{"compound": "SrZnN", "space_group": "P4/nmm", "method": "r2SCAN", "least plasma energy over polarisations [eV]": 0.97, "share of sunlight that a flat surface absorbs [%]": 64, "plasmonic quality −ε1/ε2 at 633 nm": 0.00, "reflectance at 633 nm [%]": 24, "transmittance of daylight through a film 10 nm thick [%]": 59}
{"compound": "Y₄PtAg₃", "space_group": "Im3̄m", "system": "wavelength: 633, thickness: 10", "method": "PBEsol", "least plasma energy over polarisations [eV]": 4.92, "reflectance at 633 nm [%]": 51, "plasmonic quality −ε1/ε2 at 633 nm": 0.46, "lightness L*": 72, "redness a*": 1, "yellowness b*": 18}